Calculations on the gas-phase ligand exchange Pt(MeCp)(CH3)3 + GeH4 → PtH(MeCp)(CH3)2 + GeH3CH3 with ωB97X-D3(BJ) yield a d(Pt–H) of the new bond in the first product of 1.54 Å, a Mayer bond order (MBO) of the newly formed Pt–H bond in the first product of 0.87, a net atomic charge of Pt in the first product by Hirshfeld partitioning of 0.41 e, a r(Ge–C) for the bond formed in the second product of 1.95 Å, a BO_Mayer(Ge–C) of the new bond in product 2 of 1.06 and a Hirshfeld charge on Ge in the second product of 0.28 e.